First-principles data

With r2SCAN meta-GGA, we obtain for an additional manganese atom in the amorphous Al₂O₃ matrix (charge +3 e, most stable site in each amorphous cell, cell-averaged) (remark: this method missed its lab check; a learned potential made the glass) a distance from Mn to its nearest atom of 1.85 Å.